{"compound": "H₂* → 2 H* on the (100) facet of RuAl, Al-terminated and precovered with 5.6 Cl per nm²", "system": "simulation cell of 1.07 nm² in the surface plane", "method": "harmonic transition-state theory on RPBE//rev-vdW-DF2", "remark": "the search may have missed a lower arrangement of the layer", "log10(k1/s⁻¹), forward step, T = 200 °C": 1.7, "log10(k1/s⁻¹), forward step, T = 300 °C": 3.5, "log10(k1/s⁻¹), forward step, T = 400 °C": 4.8, "log10 of the backward rate constant in site⁻¹ s⁻¹ at 300 °C and unit coverages": 0.2, "log10(sr) at 300 °C, with sr the reactive sticking coefficient without blocking by the layer": -11.5}